Computed values

Zn3In2F8 in #12 by DD-r2SCANH with spin-orbit coupling => DD-r²SCANH E_g(min. direct) − E_g(fundamental) 0.46 eV
tri-α-PbO2-type zinc tantalate by r2SCANh => calculated minimum direct band gap 4.47 eV, calculated band gap with SOC 4.34 eV, theoretical density 8.58 g/cc, ΔE vs. competing phases -19 meV per atom; vs lab value: band gap = 4.36 eV
Hf4N3 in R-3m by anisotropic Eliashberg theory in r2SCAN => anisotropic Migdal–Eliashberg critical temperature T_c calculated with r²SCAN 3.0 K
Hf3N in P6322 by r2SCAN+rVV10 => incompressibility 167 GPa
ZrTi2Sb in #131 by r2SCAN => volume 19 Å3/atom
Ca2AgIn in #225 by r2SCAN => volume 27 Å3/atom
NaCaTiTaO6 in #7 by r2SCAN => incompressibility 161 GPa
HfTaTc2 (331) surface in #225 by r2SCAN => electron work function 4.1 eV
Sc4Ga2O (001) surface in #139 by r2SCAN => electron work function 3.4 eV
Mg16ZnAl12 in #217 by r2SCAN => net magnetic moment μ 0.0 μB per atom
InGaN2 in I-42d by HSE06+D3 (remark: with a line 72% as strong at 522 cm⁻¹) => frequency of the highest-intensity Raman-active mode at the HSE06 level 618 cm-1
Na2Ti2As2O in #139 by r2SCAN => elastic shear modulus 41 GPa, modulus of elasticity in tension 102 GPa